r²SCAN gives the (010) bismuth orthotantalate surface (P1̄) a specific surface energy of 0.67 J m-2.
r²SCAN predicts that the (021) Sm₂Li₂Si₃ surface (Cmcm) has a specific surface energy of 1.24 J m-2.
r²SCAN predicts that the (310) surface of ThMg (Pm-3m) has a specific surface energy of 1.14 J m-2.
r²SCAN predicts that the (310) tetragonal strontium bismuth niobium oxide surface has a specific surface energy of 0.94 J m-2.
r²SCAN gives the (10-11) surface of Zn3InAlO6 (R3m) a specific surface energy of 1.15 J m-2.
r²SCAN predicts that the (201) HfY₃As₄ surface (Cmmm) has a specific surface energy of 0.72 J m-2.
GGA-PBEsol predicts that the (101̄1) C40 chromium disilicide surface (P6₂22) (no spin) (remark: may be polar) has a specific surface energy of 2.46 J m-2.
r²SCAN gives the (121) Be₄Co surface (I4/m) (no spin) a specific surface energy of 2.49 J m-2.
GGA-PBEsol gives the (10-11) surface of δ-WN (P-6m2) a specific surface energy of 1.78 J m-2.
r²SCAN gives the (111) Ni₁₆Nb₆Si₇ surface (Fm3̄m) (no spin) a specific surface energy of 2.62 J m-2.
r²SCAN predicts that the (210) surface of KLaTiNbO6 (F-43m) has a specific surface energy of 1.34 J m-2.
r²SCAN predicts that the (110) ordered Hg₀.₂₅Zn₀.₇₅Se surface (Pmn2₁) has a specific surface energy of 0.30 J m-2.
r²SCAN predicts that the (201) surface of Ti4N (Cmmm) has a specific surface energy of 2.09 J m-2.
r²SCAN gives the (100) surface of Na2Ti6O13 (C2/m) a specific surface energy of 0.72 J m-2.
r²SCAN gives the (100) surface of Fe8Co2Si (C2/m) a specific surface energy of 2.46 J m-2.
r²SCAN gives the (101) PdVTi₂ surface (P4/mmm) a specific surface energy of 2.10 J m-2.
r²SCAN predicts that the (001) PtSc₄Ge₃ surface (Pmm2) has a specific surface energy of 1.04 J m-2.
r²SCAN gives the (011̄5) ordered Mg₀.₅Zn₀.₅TiO₃ surface (R3) a specific surface energy of 1.23 J m-2.
r2SCAN+rVV10 predicts that the (210) surface of KPbPS4 (Pnma) has a specific surface energy of 0.27 J m-2.
r²SCAN predicts that the (101) SiTeS surface (C2/m) has a specific surface energy of 0.02 J m-2.
r2SCAN+rVV10 gives the (011̄5) GaCdSbTe surface (R3m) (remark: may be polar) a specific surface energy of 0.60 J m-2.
r²SCAN gives the (101) surface of Sc3Te2Se2 (C2/m) a specific surface energy of 0.32 J m-2.
r²SCAN gives the (110) surface of NbVO5 (Cc) a specific surface energy of 0.72 J m-2.
r²SCAN gives the (011̄8) Cd₈Ho₃ surface (R3̄m) a specific surface energy of 0.99 J m-2.